Simulation summary

| compound | symmetry | case | experiment | theory | remark | result |
|---|---|---|---|---|---|---|
| Sc3Y2AlN6 | #5 | - | - | PET-OMat-S+D3(BJ) (machine-learned potential) | - | formation energy -1.82 eV per atom |
| YInAl2O6 | #155 | - | - | DFT (PBEsol) | - | density 5.864 g/cm³; mean distance to the nearest neighbour 1.945 Å; lattice constant a 5.222 Å; lattice constant c 12.72 Å; mean distance from Y to its 3 nearest neighbours 2.186 Å; mean distance from In to its 3 nearest neighbours 2.107 Å |
| PdAu | R-3m | neutral Au vacancy, under -0.5% of biaxial strain in the (0001) plane ({111} on the underlying cubic axes), 32-atom cell | - | DFT (PBEsol) | doubtful | density of states within about 0.4 eV of the Fermi level 0.711 states/eV per atom |
| LiAgBa2F6 | Fm-3m | - | - | PW91 | - | highest zone-centre vibration of the computed cell 497.1 cm⁻¹ |
| MgCdZn2O4(11-20) surface | #156 | 5.0 Å thick | - | DFT (PBE) | - | mean distance to the nearest neighbour 1.949 Å; distance between the film's outermost nuclei 3.716 Å; shortest distance between two atoms 1.870 Å |
| alpha-cristobalite SiO2(001) surface | - | 5.2 Å thick | SiO2 (amorphous): ionisation energy = 9.4 eV | DFT-LDA | - | ionization energy 7.94 eV |
| LaScO3 | #12 | - | - | r2SCAN meta-GGA | doubtful | hole mass (harmonic mean over directions) 2.727 m_e |
| Hf2CN | #12 | - | - | DFT (PBE) | - | density of states within about 0.4 eV of the Fermi level 0.226 states/eV per atom |